At the DD-r2SCANH with spin-orbit coupling level, aluminate sodalite Sr4Al6WO16 (I-43m, no. 217) shows a computed band gap of 7.3 eV.